First-principles data

PET-OMat-S (machine-learned potential) gives CoAg₂Cu in P6̄m2, No. 187 (+1% biaxial strain in the (0001) plane, other dimensions held) an energy relative to the unstrained cell of 2.364 meV/atom and a mean in-plane stress, positive in tension of 2.452 GPa.

MACE-MPA-0 (machine-learned potential) predicts that cubic nickel chromite (+4.5% biaxial strain in the (001) plane, other dimensions held) has an energy relative to the unstrained cell of 54.10 meV/atom and a mean in-plane stress, positive in tension of 15.59 GPa.

DFT (PBE) gives Sc2H3P3O9 in P63/m (-0.75% biaxial strain in the (0001) plane) an energy relative to the unstrained cell of 0.116 meV/atom and a mean in-plane stress, positive in tension of -0.260 GPa.

PBEsol+D3 predicts that beta-tin nitride (+3% biaxial strain in the (0001) plane) has an energy relative to the unstrained cell of 19.05 meV/atom and a mean in-plane stress, positive in tension of 5.869 GPa.